Simulation summary

| Crystal | System | Method | Remark | Rh-F distance in the transition state (breaking bond) [Å] | Magnitude of the transition state's imaginary frequency (rigid slab) [cm-1] | Net Bader charge on the adsorbate in the transition state [e] | Zero-point correction to the forward barrier [eV] |
|---|---|---|---|---|---|---|---|
| RhCl(PF3)2* → RhCl(PF3)* + PF3* on Rh(111) precovered with 10.2 O atoms/nm² | 1.57 nm² of surface per periodic cell | rev-vdW-DF2 | the barrier may be too high, as the path starts above the reactants' lowest state | 2.85 | 39 | 0.37 | -0.02 |